Simulation summary

| crystal | system | functional | remark | result |
|---|---|---|---|---|
| hydroxylated MgO(111), with 13.1 bridging OH per nm² | etch step *Mg + *OH + HF(g) + NH3(g) → *Mg-F + H2O(g) + NH3(g) (HF turning OH into H2O, with NH3 as the proton's relay), 0.91 nm² cell | r2SCAN+rVV10 | - | zero-point contribution to the pre-reaction co-adsorption energy of the two molecules 0.15 eV |
| GaN(0001) with 75 % Cl coverage relative to top-layer Ga | etch step *GaCl + *N + HF(g) + HF(g) → *GaCl-F + *N-H + HF(g), where F is shared with Ga and Ga (HF splitting its H-F bond over GaCl and N, with a second HF as the proton's relay), initial d(N–Ga) = 1.93, 1.94, 1.95, 1.98 Å at one N site, 1.05 nm² supercell | r2SCAN+rVV10 | other bonds change too; the polar slab has an unscreened field | zero-point energy correction to the co-adsorption energy of the reactant pair before reaction 0.08 eV |
| AlN(101̄0) with coadsorbed OH (one on each surface Al) and H (one on each surface N) | etch step *Al + *OH + HF(g) + NH3(g) → *Al-F + H2O(g) + NH3(g) (HF turning OH into H2O, with NH3 as the proton's relay), cell area 0.93 nm² | r2SCAN+rVV10 | the surface is metastable, as it has a lower form | zero-point contribution to the pre-reaction co-adsorption energy of the two molecules 0.16 eV; zero-point contribution to ΔE_rxn from separated reactants to separated products 0.01 eV |
| Ge(100)-(2×1) fully covered by OH–Ge–Ge–H dimers, all oriented the same way within the row | etch step (*Ge)2(*GeH)Ge(OH) + HF(g) + HF(g) → (*Ge)(*GeH)GeF(OH) + *GeH + HF(g) (HF breaking the Ge-Ge back bond, with a second HF as the proton's relay), the Ge whose 2.44 Å bond is severed, initially bonded to O (1.80 Å) and Ge (2.44, 2.45, 2.52 Å), simulation cell of 1.28 nm² | r2SCAN+rVV10 | - | zero-point contribution to the pre-reaction co-adsorption energy of the two molecules 0.18 eV; zero-point contribution to ΔE_rxn from separated reactants to separated products 0.02 eV |